We ran r2SCAN+rVV10 on SrCaZn2Bi4 in I4mm and found that its permittivity at 633 nm (ε1) is 13 and its permittivity at 633 nm (ε2) is 11.
When Sr2PdIn3 in P63/mmc is calculated with r²SCAN, the permittivity at 633 nm (ε1) is -5.9 and the permittivity at 633 nm (ε2) is 12.
We ran r²SCAN on Ba3AgIn2 in Cmmm and found that its permittivity at 633 nm (ε1) is -4.2 and its permittivity at 633 nm (ε2) is 14.
We ran r²SCAN on HfTa14Nb in Cmmm and found that its permittivity at 633 nm (ε1) is -6.0 and its permittivity at 633 nm (ε2) is 6.5.
When Ga in Cmcm is calculated with r²SCAN, the permittivity at 633 nm (ε1) is -35 and the permittivity at 633 nm (ε2) is 47.
We ran r²SCAN on B11 TiAu in P4/nmm and found that its permittivity at 633 nm (ε1) is 4.6 and its permittivity at 633 nm (ε2) is 26.
We ran r²SCAN on Ti3Rh2Ga3 in P-62m and found that its permittivity at 633 nm (ε1) is -4.2 and its permittivity at 633 nm (ε2) is 25.
When SrAgBi in P63/mmc is calculated with r2SCAN+rVV10, the permittivity at 633 nm (ε1) is 27 and the permittivity at 633 nm (ε2) is 9.8.
We ran r²SCAN on Sc4GePTe2 in P2/m and found that its permittivity at 633 nm (ε1) is 5.6 and its permittivity at 633 nm (ε2) is 13.
When FePd5 in P-62m is calculated with r²SCAN, the permittivity at 633 nm (ε1) is -10 and the permittivity at 633 nm (ε2) is 23.
We ran r²SCAN on BaMgIrZn2 in P4/mmm and found that its permittivity at 633 nm (ε1) is 6.9 and its permittivity at 633 nm (ε2) is 6.6.
When Y6Sb3As2Se in C2/m is calculated with r2SCAN+rVV10, the permittivity at 633 nm (ε1) is 9.2 and the permittivity at 633 nm (ε2) is 10.
When EuRu2As2 in I4/mmm is calculated with r²SCAN, the permittivity at 633 nm (ε1) is 5.1 and the permittivity at 633 nm (ε2) is 15.
We ran r²SCAN on Sc8PTe4S3 in R-3m and found that its permittivity at 633 nm (ε1) is 3.2 and its permittivity at 633 nm (ε2) is 15.
When Mg2In5 in P4/mbm is calculated with r²SCAN, the permittivity at 633 nm (ε1) is -32 and the permittivity at 633 nm (ε2) is 16.
We ran r²SCAN on Sc3Pd4Al in I4/mmm and found that its permittivity at 633 nm (ε1) is -4.7 and its permittivity at 633 nm (ε2) is 4.5.
We ran r²SCAN on FeRhCu2 in I-4m2 and found that its permittivity at 633 nm (ε1) is -3.4 and its permittivity at 633 nm (ε2) is 26.
When Pt5SiSb in P4/mmm is calculated with r²SCAN, the permittivity at 633 nm (ε1) is 3.2 and the permittivity at 633 nm (ε2) is 28.
When Ti4MoRu3 in P4/mmm is calculated with r²SCAN, the permittivity at 633 nm (ε1) is 11 and the permittivity at 633 nm (ε2) is 37.
When CaSn2Te4 in Cmcm is calculated with r2SCAN+rVV10, the permittivity at 633 nm (ε1) is 10 and the permittivity at 633 nm (ε2) is 17.
When Ni5Pt in P4/mmm is calculated with r²SCAN, the permittivity at 633 nm (ε1) is -17 and the permittivity at 633 nm (ε2) is 20.
When Ti4Nb4Mo3 in C2/m is calculated with r²SCAN, the permittivity at 633 nm (ε1) is -4.5 and the permittivity at 633 nm (ε2) is 22.
We ran r²SCAN on Ca4MgPd5 in P4/mmm and found that its permittivity at 633 nm (ε1) is -11 and its permittivity at 633 nm (ε2) is 7.9.
We ran r²SCAN on MoRh6Zn in P4/mmm and found that its permittivity at 633 nm (ε1) is -8.1 and its permittivity at 633 nm (ε2) is 58.